Computed values

| formula | system | theory | remark | result |
|---|---|---|---|---|
| an O vacancy with added SH near the interface of amorphous SiO2 on amorphous InGaZnO4 | 1.3 Å into the amorphous InGaZnO4 from interface 1 | HISS | one site in one model; a lower structure may be missing; the passivant doesn't stay bonded at the defect; includes a wider rearrangement of the stack; an unsure charge correction; not checked against measurements | binding energy relative to an isolated SH radical (positive if bound) with the Fermi level at the valence band maximum of amorphous InGaZnO4 9.98 eV; binding energy relative to an isolated SH radical (positive if bound) with the Fermi level at midgap of amorphous InGaZnO4 3.83 eV |
| three-N-backbonded Ga dangling bond plus SH near the interface between Si3N4 and the polar faces of GaN | 0.6 Å from the Si3N4/Ga-face GaN(0001) interface (interface 1), on the GaN side | r2SCAN | one site in one model; the site was built around H, so may be tight; a lower structure may be missing; the passivant also bonds to other atoms; a nearby site is lower; a lower state of another sort isn't counted; its depth differs with its charge; not checked against measurements | SH binding energy (positive = bound), free-radical reference, Fermi level at the top of the GaN valence band 0.45 eV |
| Ga dangling bond (backed by three N) with added SH near the interface of Al2O3 on Al0.25Ga0.75N(0001) | 0.8 Å from the Al2O3/Ga-face Al0.25Ga0.75N(0001) interface (interface 1), on the Al0.25Ga0.75N side | HSE06 | one site in one model; the site was built around H, so may be tight; a lower structure may be missing; its depth differs with its charge; not checked against measurements | binding energy (positive if bound) relative to a free SH radical, charge 0 before and after 1.66 eV; binding energy (positive if bound) relative to a free SH radical, Fermi level at mid-gap of Al0.25Ga0.75N 0.53 eV; SH dissociation energy to the free SH radical, Fermi level at the conduction-band edge of Al0.25Ga0.75N 1.37 eV |